Calculated properties

B2 TiCo (Pm-3m) was studied in GGA-PBE (remark: doubtful), where its volume equals 13.1 Å³ per atom.
Within GGA-PBEsol, MgCd₂HgS₄ (Cm) is found to have a formation energy of -0.73 eV per atom.
Within PBE+D3(BJ), demicheleite-(Br) (bismuth sulfobromide) (Pnma) is found to have a mean electron effective mass of 0.38 electron masses.
ZrTaNbN₃ (Imm2) was studied in PET-OMAD-S (machine-learned potential), where its lowest optical phonon at the zone centre (negative if imaginary) equals -107.8 cm⁻¹.
Within r²SCAN, TaTi₂MoCN₃ (P3m1) is found to have a density of states at the Fermi level of 0.333 states/eV per atom, a spin polarisation near the Fermi level of -13.22 % and a largest spin moment on one atom of 0.561 μB.
Within GGA-PBEsol, Cu₂CdSnO₄ (P3̄m1) ([11̄00]–[112̄0] shear strain: +3.6%) (remark: doubtful) is found to have a density of states within about 0.2 eV of the Fermi level of 0.429 states/eV per atom.
When ZrO2 (monoclinic, P21/c) at ambient pressure is measured, the refractive index is 2.13 (at 589 nm). When ZrO2 (phase not stated) at ambient pressure is measured, the electronic permittivity is 4.8 (refractive index squared). monoclinic zirconia (P2₁/c) (at a pressure of 7.5 GPa) was studied in GGA-PBEsol, where its lowest optical phonon at the zone centre (negative if imaginary) equals 175.8 cm⁻¹, its mean electronic relative permittivity equals 5.407 and its long-wavelength refractive index (mean over directions) equals 2.325.
Within PET-MAD-S 1.6 (machine-learned potential), Sn2Si6C7Ge (P3m1) (-1% biaxial strain in the (0001) plane) is found to have an energy relative to the unstrained cell of 2.996 meV/atom and a mean in-plane stress, positive in tension of -3.769 GPa.